Calculated properties

Rh2IrPt2 (space group Immm) / DFT-r2SCAN / mean Bader basin volume (Rh): 13.2 Å³ / mean Bader basin volume (Ir): 15.0 Å³ / mean Bader basin volume (Pt): 15.4 Å³